When the (001) facet of CrNiP (Pnma, #62) (thickness t = 10.0 Å) is calculated with hybrid DFT (HSE06) (remark: not the ground state), the density of states within about 0.2 eV of the Fermi level is 0.170 states/eV per atom, the spin polarisation near the Fermi level is 54.86 % and the largest spin moment on one atom is 3.425 μB.

We ran HSE03 on the (110) facet of RhSn4 (I4_1/acd, #142) (thickness t = 8.9 Å) and found that its density of states within about 0.2 eV of the Fermi level is 0.324 states/eV per atom.

We ran DFT-PBEsol on IrCo2Pt (R-3m, #166) and found that its density of states within about 0.2 eV of the Fermi level is 1.418 states/eV per atom, its mean Fermi velocity is 3.145 10⁵ m/s, its spin polarisation near the Fermi level is -16.06 %, its shear modulus (Hill average) is 137.6 GPa, its Young's modulus (Hill average) is 349.6 GPa and its elastic constant C11 is 501.5 GPa.

When the (100) facet of Sc4GeS3 (I4/mmm, #139) (thickness t = 13.1 Å) is calculated with SOGGA, the density of states within about 0.2 eV of the Fermi level is 0.409 states/eV per atom.

We ran rVV10 on a 2D sheet of Ta2AgF12 (P-1, #2) (thickness of 2 layers) and found that its density of states within about 0.2 eV of the Fermi level is 0.376 states/eV per atom.

We ran HSEsol on the (110) facet of Sc4RhGa3 (P4/mmm, #123) (thickness t = 9.3 Å) and found that its density of states within about 0.2 eV of the Fermi level is 0.547 states/eV per atom.

We ran DFT (r2SCAN) on TaFeB4 (P6/mmm, #191) (remark: doubtful: the cells may be in different spin or electronic states, so their differences needn't come from the stated change) and found that its density of states within about 0.2 eV of the Fermi level is 0.319 states/eV per atom.

We ran DFT (r2SCAN) on the (110) surface of Y5NiAu4 (P4/mmm) (7.5 Å film) and found that its density of states within about 0.2 eV of the Fermi level is 0.815 states/eV per atom.